| Crystal | Symmetry | Case | Functional | net spin moment [μB per atom] |
|---|---|---|---|---|
| NiGe2 | Fm-3m | on the lattice of NiSi2 | WC | 0.00 |